First-principles data

When a (0001) thin film of CoCu<sub>4</sub> (about 10 Å thick ({111} on the underlying cubic axes), with Fe for the outermost Cu) is calculated with HSE03, the WF is 4.67 eV.
When the (1 1 0) facet of tetragonal ordered Hf<sub>0.5</sub>Zr<sub>0.5</sub>Ag (P4mm) (12.1 Å film) is calculated with rev-vdW-DF2, the WF is 4.39 eV.
When the (1 0 0) facet of monoclinic AgZn<sub>4</sub> (C2/m) (11.8 Å film) is calculated with HSE06, the WF is 4.21 eV.
We ran HSE06 on a (100) thin film of Mn<sub>2</sub>Ga<sub>5</sub> (about 9 Å thick, with Al for the outermost Ga) (remark: doubtful) and found that its WF is 4.00 eV.
We ran r²SCAN on a (10-10) film of Sc3NiAl3Si2 (about 11 Å thick (on the ordered crystal's own axes), with Y for the outermost Sc) and found that its WF is 2.75 eV.
When the (0 1 0) facet of orthorhombic AgCu<sub>6</sub> (Immm) (8.7 Å film) is calculated with vdW-DF3-opt1, the WF is 4.70 eV.
When the (001) surface of MgSc3Zn (Cmcm) (9.4 Å film) is calculated with PBEsol, the WF is 3.56 eV.
When a (11-20) thin film of Co<sub>3</sub>Cu (about 7 Å thick ({110} on the underlying cubic axes), with Pt for the outermost Cu) is calculated with PBEsol, the WF is 4.73 eV.